According to rMS-RPBEl, Sr2TiAlO6 [Fm-3m] has a formation enthalpy of -2.8 eV atom⁻¹. According to r2SCAN, CoNiAg [I4mm, #107] has a DOS near EF (about ±0.2 eV) of 0.730 states/eV per atom, an average electron speed at the Fermi level of 3.100 10⁵ m/s, a spin polarization near EF of -65.85 % and a highest spin magnetic moment among all atomic sites of 2.044 Bohr magnetons. At the PBEsol level, Rb4H2O2BrCl [Pm] (remark: without LO-TO splitting) shows a highest Γ-point phonon frequency of 3648 1/cm. At the r2SCAN level, LiSr2NTe [P4/mmm, #123] shows a conduction-band effective mass of 0.23 mₑ. According to SevenNet-0 (machine-learned potential), Sn2Ge9C [P3m1, #156] (remark: doubtful: it relaxed to a cell whose proportions differ from the given one's by over 8%) has a single-crystal elastic constant C44 of 10.87 GPa, a Poisson's ratio (Hill) of 0.418, a Vickers hardness HV from an empirical formula of 1.194 GPa, a speed of sound (longitudinal, polycrystalline) of 3.245 km s⁻¹, a transverse wave speed cT in a polycrystalline solid of 1.215 km s⁻¹ and a Debye characteristic temperature from elastic data of 143.7 K. According to LDA, Ge3C [R3m, #160] has a formation enthalpy of 0.6 eV atom⁻¹. According to TM, Ta2NbTiS8 [Pmm2] has a net magnetization of 0.1 Bohr magnetons per atom. According to r2SCAN+D3(BJ), C2HgN2S2 [C2/m, #12] (at a pressure of 1 GPa) has a wavenumber of the lowest-lying optical phonon at the Brillouin zone centre (negative if imaginary) of 29.93 1/cm. At the WC level, Cu4Ni2Sn3Sb3 [R32, #155] shows a volume per atom of 18 Å³ per atom. According to r2SCAN, Li3NbO4 [I4/mmm] has a calculated band-gap energy of 1.7 eV. According to r2SCAN, ordered In0.75Ga0.25Te0.25S0.75 [Pm, #6] has a minimum first-shell distance around Ga of 2.327 Å and a longest Ga–X distance (X = first-shell neighbor) of 2.702 Å. At the rVV10 level, SrPb2O2I2 [C2/m, #12] (remark: without LO-TO splitting) shows a highest Γ-point phonon frequency of 395 1/cm.